Calculations on vacancy-mediated migration of Mn in NiAl (nickel monoaluminide) (space group Pm-3m) (on Ni's site, paired with a vacancy of Ni) with DFT (r2SCAN) (remark: not checked against measurements; an upper bound; activation energies built on it missed their lab check) yield an E_m (3D) of 2.87 eV and an energy of the highest solute–vacancy exchange transition state above the lowest-energy solute–vacancy pair of 1.95 eV.

With PBEsol on r2SCAN geometries, we obtain for vacancy-mediated migration of Li in WC (tungsten monocarbide) (space group P-6m2) (on W's site, paired with a vacancy of W) (remark: not checked against measurements; activation energies built on it missed their lab check) a barrier to migration parallel to the (001) plane of 3.07 eV, an E_m (3D), upper bound of 4.14 eV and an energy of the highest solute–vacancy exchange transition state above the lowest-energy solute–vacancy pair of 0.78 eV.

Calculations on diffusion of interstitial Ca in monoclinic hafnium dioxide (path: the lowest for long-range travel within one plane, charge +2) with hybrid DFT (HSE06) (remark: not checked against measurements) yield a migration energy ΔE_m of 2.26 eV.

Calculations on diffusion of interstitial Co in CNTi2 (space group I41/amd) (an ordered alloy) with DFT (r2SCAN) (remark: not checked against measurements) yield a migration energy along [100] of 0.92 eV, an E_m (3D) of 1.26 eV and an E_sol of Co at the highest saddle point (μ_Co = E_bulk) of 6.47 eV.

Calculations on an adsorbed Rh atom on the Si termination of B20 RhSi(110) (ideal cut, lowest-energy termination) with DFT (r2SCAN) (remark: this method missed its lab check on pure metals' adatoms; uses lower magnetic states in which it wasn't relaxed) yield a migration barrier along [001] of 0.67 eV, a sum of formation and migration energies for diffusion along [001], stoichiometric composition at 300 °C of 1.83 eV and a ΔE_mig (∥ [001], relative to lowest metastable state on path) of 0.46 eV.

With PBEsol on r2SCAN geometries, we obtain for diffusion of interstitial Cu in W2C (tungsten hemicarbide) (space group P-31m) (remark: not checked against measurements) a barrier to migration parallel to the (001) plane of 1.94 eV, an E_m (3D), upper bound of 3.13 eV and an E_sol of Cu at the highest saddle point (μ_Cu = E_bulk) of 5.22 eV.

Calculations on diffusion of interstitial H in cubic boron monoarsenide (path: the lowest for long-range travel, charge -1) with DFT-PBEsol (remark: not checked against measurements) yield a migration energy ΔE_m of 0.92 eV, a pressure derivative of the migration barrier, dE_m/dP of 0.7 Å3, a lowest slope of migration energy vs. tensile biaxial strain in the (001) plane among hop orientations of -51 meV/%, a biaxial strain sensitivity of the activation energy for migration, (001) plane, tension positive, signed maximum over orientations of 76 meV/%, a minimum strain derivative of the migration barrier over orientations, uniaxial stress along [110] (tensile strain positive) of -116 meV/% and a largest (most positive) strain coefficient of the migration energy among orientations, under uniaxial tension along [110] of 66 meV/%.

With DFT (r2SCAN), we obtain for diffusion of the As interstitial or interstitialcy in bulk diamond-cubic Si (charge 0) (remark: not checked against measurements) an activation barrier for migration of 0.16 eV.

With DFT (r2SCAN), we obtain for vacancy-mediated migration of Co in NiSi (nickel monosilicide) (space group Pnma) (on Si's site, paired with a vacancy of Si, axes b < a < c) (remark: not checked against measurements; an upper bound; activation energies built on it missed their lab check) a migration energy along [010] of 0.94 eV, an E_m (3D), upper bound of 1.53 eV and an energy of the highest solute–vacancy exchange transition state above the lowest-energy solute–vacancy pair of 0.39 eV.

With DFT (r2SCAN), we obtain for Hf_Al-V_Al pair in Al3Hf (space group I4/mmm) (D022 structure) (remark: this method missed its lab check on diffusion in compounds; its lowest form is Hf vacancy plus 2 × Hf on Al's site) an E_m in the basal plane of 1.86 eV, a Q⊥c (formation plus migration), stoichiometric crystal at 300 °C of 4.31 eV, a saddle-point energy relative to the unreconstructed defect, in the basal plane of 1.37 eV, a migration barrier along c of 2.13 eV, a defect formation energy plus migration barrier along the c axis, stoichiometric crystal at 300 °C of 4.58 eV and a migration barrier along the c axis relative to the lowest metastable state on the path of 1.64 eV.

With PBEsol on r2SCAN geometries, we obtain for Pt migration by the interstitial mechanism in CoSi2 (space group Fm-3m) (remark: not checked against measurements) an E_m (3D) of 3.13 eV and an E_sol of Pt at the highest saddle point (μ_Pt = E_bulk) of 2.56 eV.

Calculations on Ti diffusion via vacancies in TiB2 (titanium diboride) (space group P6/mmm) (self-diffusion) with HSE06 on r2SCAN geometries (remark: not checked against measurements; a hybrid on so coarse a k-mesh is unreliable in a metal; activation energies built on it missed their lab check) yield a barrier to migration parallel to the (001) plane of 6.30 eV.

Calculations on Al_Cu-V_Cu pair in Al3Cu2 (space group P-3m1) with DFT (r2SCAN) (remark: this method missed its lab check on diffusion in compounds; a lower path may exist) yield an E_m in the basal plane of 1.02 eV, a Q⊥c (formation plus migration), stoichiometric crystal at 300 °C of 2.61 eV, a migration barrier along c of 1.78 eV and a defect formation energy plus migration barrier along the c axis, stoichiometric crystal at 300 °C of 3.37 eV.

With HSE06 on r2SCAN geometries, we obtain for vacancy-mediated migration of Mo in Ti2N (dititanium nitride) (space group P42/mnm) (on Ti's site, paired with a vacancy of Ti) (remark: not checked against measurements; a hybrid on so coarse a k-mesh is unreliable in a metal; activation energies built on it missed their lab check) an E_m (3D) of 3.34 eV and an energy of the highest solute–vacancy exchange transition state above the lowest-energy solute–vacancy pair of 3.34 eV.

With DFT-PBEsol, we obtain for diffusion of the O vacancy along the (110) twin boundary in monoclinic ZrO2 (charge +2) (remark: not checked against measurements; no finite-size charge correction; the two grains differ in potential) a migration barrier along [001] of 0.74 eV, an in-plane diffusion barrier normal to [001] of 0.91 eV and a lowest-direction migration energy relative to bulk of 0.06 eV.

Calculations on vacancy-mediated Pt diffusion on the Nb sublattice in bcc columbium (path: the lowest for long-range travel) with DFT (r2SCAN) (remark: an unconfirmed saddle) yield a migration energy ΔE_m of 1.57 eV.

With hybrid DFT (HSE06), we obtain for diffusion of interstitial Mn in wurtzite gallium mononitride (space group P63mc) (path: the lowest for long-range travel within one plane, charge +2) (remark: not checked against measurements) a migration energy ΔE_m of 1.53 eV.

Calculations on Ag migration by the interstitial mechanism in TiC (space group Fm-3m) with RPBE on r2SCAN geometries (remark: not checked against measurements) yield an E_m (3D) of 3.87 eV, an E_sol of Ag at the highest saddle point (μ_Ag = E_bulk) of 11.26 eV, a relative energy of the true interstitial configuration, referenced to the most stable configuration with the atom on a host site of 3.26 eV and an activation energy for migration as a true interstitial, with no stop on a host atom's site of 0.86 eV.

Calculations on diffusion of interstitial Ru in AlCTa2 (space group P63/mmc) with optB86b-vdW on r2SCAN geometries (remark: not checked against measurements) yield a barrier to migration parallel to the (001) plane of 0.43 eV, an E_m (3D), upper bound of 8.64 eV and an E_sol of Ru at the highest saddle point (μ_Ru = E_bulk) of 1.83 eV.

With RPBE, we obtain for diffusion of the Al vacancy along the coincidence interface of Al3Sc(111) with Ti-terminated TiN(111) (matched at 1:4 surface cells, rotated by 0°, TiN strained by -3.4% and -3.4%) (remark: the same calculation in r2SCAN missed its lab check; an idealized interface) a migration barrier along [10-1] of 0.98 eV, a migration barrier along [-12-1] of 0.98 eV, a lowest-direction migration energy relative to bulk of 0.07 eV and a migration barrier in the easiest direction minus the bulk's, plus the segregation energy of 0.23 eV.

Calculations on interstitial Pd in Pd2Si (space group P-62m) with DFT-PBEsol (remark: the same calculation in r2SCAN missed its lab check on diffusion in compounds; the crystal distorts easily, so it may depend on the cell) yield an E_m in the basal plane of 0.21 eV, a Q⊥c (formation plus migration), stoichiometric crystal at 300 °C of 1.09 eV, a migration barrier along c of 1.48 eV and a defect formation energy plus migration barrier along the c axis, stoichiometric crystal at 300 °C of 2.36 eV.

With DFT-PBEsol, we obtain for vacancy-mediated B diffusion on the Si sublattice in C54 titanium disilicide (path: the lowest for long-range travel along one line) (remark: not checked against measurements) a migration energy ΔE_m of 0.76 eV.

With DFT-PBEsol, we obtain for a vacant Al site (VAl) in AlHf (space group Cmcm) (remark: the same calculation in r2SCAN missed its lab check on diffusion in compounds; a lower path may exist) a b-axis migration barrier of 5.21 eV and a total diffusion barrier along the b axis including defect formation, at stoichiometry and 300 °C of 7.44 eV.

Calculations on diffusion of interstitial Pd in β-gallia (path: the lowest for long-range travel along one line, charge 0) with DFT (r2SCAN) (remark: not checked against measurements) yield a migration energy ΔE_m of 0.45 eV, a pressure derivative of the migration barrier, dE_m/dP of -1.0 Å3, a strain derivative of the migration barrier for biaxial strain in the (001) plane (tensile positive) of 17 meV/% and a strain derivative of the migration barrier for uniaxial stress along [100] (tensile strain positive) of -5 meV/%.